First-principles data

compound  symmetry  case  theory  remark  result
4H-silicon carbide  -  interstitial cobalt atom, M_tot = 2 μ_B at q = +1, M_tot = 1 μ_B at q = 0, metastable state at q = 0  DD-r2SCAN  one charge is never the lowest (negative U); from an extrapolated curve; such values missed their lab check  Franck–Condon shift dFC in charge state 0, from the geometry of charge state +1 1.02 eV
monoclinic hafnium oxide  P2_1/c  interstitial molybdenum atom, spin-polarized, total moment 2 μB at charge state +4 and 1 μB at charge state +3  HISS  the spin is unsure; an unsure charge correction; such values missed their lab check  Franck–Condon shift dFC in charge state +4, from the geometry of charge state +3 0.91 eV; dimensionless Huang–Rhys coupling constant S for the defect relaxing in charge state +4 from its charge +3 geometry 20; effective phonon energy ħΩ in charge state +4, along the +4/+3 configuration coordinate 37 meV; Franck–Condon shift dFC in charge state +3, from the geometry of charge state +4 0.92 eV; dimensionless Huang–Rhys coupling constant S for the defect relaxing in charge state +3 from its charge +4 geometry 21; effective phonon energy ħΩ in charge state +3, along the +4/+3 configuration coordinate 37 meV
m-zirconia  -  substitutional lithium impurity at the zirconium site, spin-polarized, total moment 1 μB at charge state -2 and 0 μB at charge state -3  DD-r2SCAN  one charge is never the lowest (negative U); from an extrapolated curve; such values missed their lab check  Franck–Condon shift dFC in charge state -2, from the geometry of charge state -3 1.42 eV; dimensionless Huang–Rhys coupling constant S for the defect relaxing in charge state -2 from its charge -3 geometry 32
alpha-gallium nitride  -  substitutional germanium impurity at the nitrogen site, M_tot = 3 μ_B at q = +2, M_tot = 2 μ_B at q = +1, metastable state at q = +1  DD-r2SCAN  such values missed their lab check  Franck–Condon shift dFC in charge state +2, from the geometry of charge state +1 0.53 eV; dimensionless Huang–Rhys coupling constant S for the defect relaxing in charge state +2 from its charge +1 geometry 14; effective phonon energy ħΩ in charge state +2, along the +2/+1 configuration coordinate 32 meV; Franck–Condon shift dFC in charge state +1, from the geometry of charge state +2 0.58 eV; dimensionless Huang–Rhys coupling constant S for the defect relaxing in charge state +1 from its charge +2 geometry 14; effective phonon energy ħΩ in charge state +1, along the +2/+1 configuration coordinate 35 meV